Simulation summary

HISS predicts that O vacancy with 2 added F atoms near the amorphous Hf0.5Zr0.5O2/amorphous SiO2 interface (z = 1.2 Å into amorphous Hf0.5Zr0.5O2, with z = 0 at interface 1) (remark: one site in one model; a nearby site is lower; a lower state of another sort isn't counted; a lower structure may be missing; includes a wider rearrangement of the stack; not checked against measurements) has a total detachment energy of 2 F to free atoms, Fermi level at the valence band edge of amorphous Hf0.5Zr0.5O2 of 3.36 eV and a total binding energy with respect to 2 isolated F atoms (positive = stable), Fermi level at the middle of the a-Hf0.5Zr0.5O2 band gap of 9.47 eV.